DFT results

Q: What does DFT (r2SCAN) give for Ca4N2ClI (space group P-6m2) (at 4 GPa) (remark: without LO-TO splitting)?
A: The highest-frequency Γ mode without LO–TO splitting is 520 cm⁻¹.

Task: estimate the Stillinger-Weber (force field) result for HgZn2SeTe2 (space group #44) (-0.5% axial strain in the [010] direction) (remark: without LO-TO splitting).
Answer: highest-frequency Γ mode without LO–TO splitting 301 cm⁻¹

Q: What does DFT (r2SCAN) give for Heusler MnCo2Si (remark: without LO-TO splitting)?
A: The highest-frequency Γ mode without LO–TO splitting is 327 cm⁻¹.

Task: estimate the DFT (PBEsol) result for In7P2As2Sb3 (space group #160) (+2.4% axial strain in the [0001] direction) (remark: without LO-TO splitting).
Answer: highest-frequency Γ mode without LO–TO splitting 288 cm⁻¹

Task: estimate the DFT (PBEsol) result for LaBiAl2O6 (space group #44) (remark: without LO-TO splitting).
Answer: highest-frequency Γ mode without LO–TO splitting 730 cm⁻¹

Q: What does BEEF-vdW give for K2NiF4-type calcium orthosilicate (remark: without LO-TO splitting)?
A: The highest-frequency Γ mode without LO–TO splitting is 683 cm⁻¹.

Task: estimate the SevenNet-0 (machine-learned potential) result for Sr2LuAsO6 (space group #12) (remark: without LO-TO splitting).
Answer: highest-frequency Γ mode without LO–TO splitting 748 cm⁻¹

Q: What does r2SCAN+D4 give for Be2CuInS4 (space group #121) (remark: without LO-TO splitting)?
A: The highest-frequency Γ mode without LO–TO splitting is 554 cm⁻¹.